compound; case; method; remark; result
α-cristobalite SiO₂(101) slab with single (Q3) silanols at a coverage of 4.9 nm⁻²; "surface O atom (bonded to H and Si, and to Ni of the adsorbate; 0.4 Å below the adsorbate-free surface's top heavy atom) beside the adsorbed product of the step O-H* + Ni(iPr-amd)2 → O-Ni(iPr-amd)* + HiPr-amd (iPr-amd = N,N'-diisopropylacetamidinato), coverage = 0.61/nm2"; r2SCAN ΔSCF on r2SCAN+rVV10 geometries; "its lab check passed, but had no case like this; the product may have lower forms"; "core-level O 1s binding energy (from the vacuum level of the adsorbate-free surface, calibrated to one measured line) 539.20 eV; core-level O 1s binding-energy shift (relative to the substrate's own line) 1.23 eV; initial-state part of the O 1s shift (relative to the substrate's own line) 1.27 eV; final-state (screening) part of the O 1s shift (relative to the substrate's own line) -0.04 eV"
bare monoclinic HfO2(-111); "surface O atom (bonded to 2 Hf, and to Si of the adsorbate; 0.1 Å above the adsorbate-free surface's top heavy atom) beside reacted SiH3Cl (split into SiH3 (on O) and Cl (on Hf)), coverage 0.76 per nm²"; HSE06 ΔSCF on r2SCAN+rVV10 geometries; "its lab check passed, but had no case like this; other products may be lower"; "core-level O 1s binding energy (from the vacuum level of the adsorbate-free surface, calibrated to one measured line) 536.49 eV; core-level O 1s binding-energy shift (relative to the substrate's own line) 1.00 eV"
bare α-Al2O3(0001); "surface O atom (bonded to 3 Al, and to Sn of the adsorbate; 0.1 Å below the adsorbate-free surface's top heavy atom; one of 2 alike) beside intact adsorbed SnCl4, coverage 0.73 per nm²"; PBEsol ΔSCF on r2SCAN+rVV10 geometries; "its lab check passed, but had no case like this; partly dissociated, with a bond stretched by over 18%; at best metastable, as a reacted form is lower"; "core-level O 1s binding energy (from the vacuum level of the adsorbate-free surface, calibrated to one measured line) 536.20 eV; core-level O 1s binding-energy shift (relative to the substrate's own line) 0.74 eV"
hydroxylated anatase TiO2(001), with 4.7 terminal OH per nm²; "surface O atom (bonded to Ti, and to Ta of the adsorbate; accepting an H bond from O; 0.3 Å above the adsorbate-free surface's top heavy atom) beside reacted Ta(NMe2)5 (turned into C10H31N5Ta (with H from the slab, on O)), coverage 0.78 per nm²"; HSE06 ΔSCF on r2SCAN+rVV10 geometries; "its lab check passed, but had no case like this; the real surface's full reconstruction is left out; other products may be lower"; "core-level O 1s binding energy (from the vacuum level of the adsorbate-free surface, calibrated to one measured line) 535.32 eV; core-level O 1s binding-energy shift (relative to the substrate's own line) -0.44 eV"